Simulation summary

PBEsol on HSE06 geometries predicts that the V_Hf defect in ferroelectric orthorhombic hafnium oxide (charge -3, spin 1/2, about C1 symmetry, nucleus: Hf with 7 O at 2.00 to 2.31 Å, 4.15 Å from the atom with the most spin) (remark: this charge is never the stable one; the electron may be partly the host's own; the isotropic part lacks core polarization) has an isotropic ¹⁷⁷Hf hyperfine coupling a of 16.3 MHz and an axial ¹⁷⁷Hf hyperfine coupling b (A∥ = a + 2b) of 4.31 MHz.